{"compound": "Co8Ir", "space_group": "I4/mmm", "system": "dilute Pb solute", "method": "DFT (r2SCAN)", "lead heat of solution [eV]": 2.12, "heat of solution of lead at its solubility limit [eV]": 2.12, "volume change per Pb solute atom [Å³]": 5.5}
{"compound": "Hf2Zr2N3", "space_group": "C2/m", "system": "dilute Pb solute", "method": "DFT (r2SCAN)", "lead heat of solution [eV]": 4.63, "heat of solution of lead at its solubility limit [eV]": 5.35, "volume change per Pb solute atom [Å³]": 8.3}